DFT results

When LuH2 (Fm-3m) is measured, the formation enthalpy is -49.5 kcal/mol, or -0.716 eV/atom (from dissociation pressures). Within r²SCANh, fluorite-type LuH<sub>2</sub> is found to have a formation energy of -0.77 eV per atom.